Simulation summary

The (100) surface of Ni2Si (Pnma) (outer planes as cut: Si/Ni/Ni/Ni at depths of 0.0/0.2/0.9/1.3 Å, axes: 5.0 × 3.7 × 7.0 Å) was studied in RPBE//rev-vdW-DF2 (remark: not checked against measurements), where its surface energy γ equals 2.08 J m-2.
Within B2GP-PLYP-D3(BJ)//ωB97X-D3(BJ), the gas-phase dissociative electron attachment e⁻ + Ta(NtBu)Cl3 → Ta(NtBu)Cl2 + Cl⁻ (remark: not checked against measurements) is found to have a thermochemical threshold at 0 K of 1.50 eV.
the reaction CH3C(CH)(O)O* → CH3C(O)O* + CH* on Ru(10-11) was studied in r2SCAN+rVV10//rev-vdW-DF2 (remark: not checked against measurements), where its ΔE of reaction with adsorbates at infinite separation equals -1.44 eV.
a short-circuited Al(001)/KNbO3(001)/Al(001) capacitor with a tetragonal P4mm film (17 cation planes thick, ending in NbO2, fcc Al strained to fit the film, abrupt single-domain model) was studied in TASK on r2SCAN+rVV10 geometries (remark: the same calculation in r2SCAN+rVV10 missed its lab check; sensitive to the k-mesh; carriers spilled into the film in r2SCAN+rVV10, so barriers and fields reflect a pinned band edge, not the interface; includes any change in the interface's bonding), where its electron barrier change ΔΦn upon polarization switching (away from the electrode minus toward it) equals -0.01 eV.
the first transition state in the aqueous cleavage of the B-O bond of B(OH)2-OSi(OH)3 (a cluster model of borosilicate glass) by F⁻ (3 further explicit waters, etchant at 1 mol/L, associative path; at this point: B-F forms) was studied in B3LYP-D4/C-PCM, where its B–O_LG distance (LG: leaving group) equals 1.393 Å, its absolute value of the imaginary frequency equals 238 cm^-1, its length of the partially formed B-F bond equals 2.040 Å and its bond angle between the attacking and departing groups equals 98 deg.
Within RPA+rSE@PBEsol//r2SCAN+rVV10, HCl adsorbed on fluorinated monoclinic ZrO2(-111), with 18.0 F per nm² (coverage 0.75 per nm², intact) (remark: not checked against measurements; the surface is metastable, as it has a lower form; a bond of the surface opens) is found to have an adsorption energy E_ads (negative = exothermic) of -0.36 eV.
A hydroxyl's O at interstitial H (charge -1; with two electrons trapped on metals) in amorphous In-Ga oxide (In:Ga = 1:5) was studied in r2SCAN ΔSCF (remark: a learned potential made the glass; some sites include a lasting rearrangement of the glass; most sites are probably less stable than at charge +1), where its 1σ scatter in ΔEB(O 1s) over 8 sites equals 0.39 eV.
Within ωB97M-V//ωB97X-D3(BJ), the gas-phase ligand exchange MoO2(acac)2 + AlH3 → MoH(O)2(acac) + AlH2(acac) (acac: acetylacetonate) is found to have an Eckart-barrier tunneling enhancement factor at the highest saddle point at 100 °C of 1, an Eckart-barrier tunneling enhancement factor at the highest saddle point at 200 °C of 1, an Eckart-barrier tunneling enhancement factor at the highest saddle point at 300 °C of 1 and an Eckart-barrier tunneling enhancement factor at the highest saddle point at 400 °C of 1.
Within r2SCAN+rVV10, rs-Al0.67Sc0.33N with 12.5 cation% In (zero external stress, random alloy modelled by one Al26Sc16In6N48 SQS) is found to have a volume per cation of 19.84 Å^3.
Within PBEsol on r2SCAN+rVV10 geometries, a free-standing (101) film of 6 cation layers cut from tetragonal (P42/nmc) HfO2 (indexed on a 3.6 × 3.6 × 5.2 Å cell, bare, doped with 1 Nb for Hf and 1 N for O per 45 Å² cell, dopants in the second cation layer) (remark: the same calculation in r2SCAN+rVV10 missed its lab check; the doped film is only metastable; the doped film is only metastable with the dopants in the middle) is found to have a segregation energy from the film's middle (negative if favorable) of -0.132 eV per Nb.
Within r2SCAN molecular dynamics, a primary knock-on carbon atom in SiC (P6_3mc) (single 42.8 eV recoil event, 4H structure, one of the nonequivalent lattice sites, 4-fold coordinated by Si, 192-atom simulation cell, T = 0 K, initial velocity ~3° from directly toward a bonded atom, at 3° to a nearest-neighbor direction and 68° to the c-axis, aimed 0.1 Å wide of the Si atom 1.9 Å ahead) is found to have a potential energy increase ΔU with respect to the ideal lattice after 24.45 fs of 21.80 eV, a potential energy increase ΔU with respect to the ideal lattice after 36.17 fs of 32.55 eV, a potential energy increase ΔU with respect to the ideal lattice after 55.23 fs of 32.27 eV, a potential energy increase ΔU with respect to the ideal lattice after 80.17 fs of 29.82 eV, a potential energy increase ΔU with respect to the ideal lattice after 121.24 fs of 29.09 eV and a potential energy increase ΔU with respect to the ideal lattice after 181.43 fs of 27.62 eV.
Within DD-PBE0, a single H substituting for one O in amorphous Ga–Zn oxide of composition Ga:Zn = 1:5 (Fermi level at the conduction band minimum (CBM), statistics over 21 possible electron trap sites) (remark: a learned potential made the glass; not checked against measurements) is found to have a percentage of sites whose stable charge state is +1 of 76 % and a percentage of sites whose stable charge state is -1 of 24 %.